Computed values

## Mg<sub>2</sub>AlNbO<sub>6</sub> [R3, No. 146]
DFT (r2SCAN) results
density: 4.31 g/cm³
energy above competing phases: 40 meV/atom
cohesive energy: 6.10 eV/atom

## LiMn<sub>8</sub>N<sub>12</sub> [P-6m2, No. 187]
DFT (r2SCAN) results
density: 4.14 g/cm³
energy above competing phases: 436 meV/atom
cohesive energy: 4.10 eV/atom
states at Fermi level: 0.32 per eV per atom

## Y<sub>2</sub>MgSiO<sub>6</sub> [P2<sub>1</sub>/c, No. 14]
r2SCAN+U results
density: 4.39 g/cm³

## SrCrSnAs<sub>2</sub> [R-3m, No. 166]
r2SCAN+rVV10 results
density: 5.38 g/cm³
energy above competing phases: 51 meV/atom
cohesive energy: 3.71 eV/atom
states at Fermi level: 0.17 per eV per atom

## CsRbPbSn [C2/c]
r2SCAN+rVV10 results
density: 4.92 g/cm³
energy above competing phases: 26 meV/atom
cohesive energy: 2.42 eV/atom

## Li2Co2Rh2Ga5 [Cmcm]
DFT (r2SCAN) results
density: 7.94 g/cm³
energy above competing phases: 22 meV/atom
cohesive energy: 3.86 eV/atom
states at Fermi level: 0.50 per eV per atom

## Bi<sub>2</sub>ZrSnS<sub>6</sub> [Pmn2<sub>1</sub>, No. 31]
r2SCAN+rVV10 results
density: 5.35 g/cm³
energy above competing phases: 24 meV/atom
cohesive energy: 4.15 eV/atom

## Ca<sub>2</sub>GaSnN<sub>3</sub> [Cm, No. 8]
DFT (r2SCAN) results
density: 4.96 g/cm³
energy above competing phases: 57 meV/atom
cohesive energy: 4.24 eV/atom